Simulation summary

Crystal; Space group; System; Functional; Remark; Result
GeSi5; P3m1, #156; (11-20) face, 7.8 Å film, hydrogen-capped; HSE06@PBE; -; electron affinity 3.24 eV
MgGeSi2N4; I-4; -; PBE; doubtful; formation energy -0.63 eV per atom